orthorhombic Sc₆Hf₂H₁₅ (Imm2)
functional: r²SCAN
density ρ: 5.02 g/cc
E_hull (compound itself excluded from the hull): 11 meV per atom
cohesion energy: 3.83 eV atom⁻¹
total DOS at the Fermi energy: 0.23 per eV per atom

rhombohedral GeSbSe₄ (R3̄m)
functional: r2SCAN+rVV10
density ρ: 5.22 g/cc
E_hull (compound itself excluded from the hull): 144 meV per atom
cohesion energy: 3.07 eV atom⁻¹
total DOS at the Fermi energy: 0.41 per eV per atom

hexagonal yttrium nitride (P6₃/mmc)
functional: r²SCAN
density ρ: 5.88 g/cc
cohesion energy: 6.21 eV atom⁻¹
experiment: YN (Fm-3m): density = 5.89 g/cm³ (X-ray density), cohesive energy = 1197 kJ/mol (heats of formation)

monoclinic Sr₂Al₂O₅ (Cc)
functional: r²SCAN
density ρ: 4.20 g/cc
E_hull (compound itself excluded from the hull): 34 meV per atom
cohesion energy: 6.00 eV atom⁻¹

PdCuC (P-3)
functional: r²SCAN
density ρ: 8.41 g/cc
E_hull (compound itself excluded from the hull): 44 meV per atom
cohesion energy: 5.24 eV atom⁻¹
total DOS at the Fermi energy: 0.30 per eV per atom

tetragonal TaNbPd (P4/nmm)
functional: r²SCAN
density ρ: 12.44 g/cc
E_hull (compound itself excluded from the hull): -10 meV per atom
cohesion energy: 6.43 eV atom⁻¹
total DOS at the Fermi energy: 0.70 per eV per atom

monoclinic Cs₄NaPbNS₃ (C2/m)
functional: r²SCAN
density ρ: 3.67 g/cc
E_hull (compound itself excluded from the hull): 119 meV per atom
cohesion energy: 2.95 eV atom⁻¹

monoclinic Hf₄NiB (C2/m)
functional: r²SCAN
density ρ: 12.61 g/cc
E_hull (compound itself excluded from the hull): 59 meV per atom
cohesion energy: 6.42 eV atom⁻¹
total DOS at the Fermi energy: 0.70 per eV per atom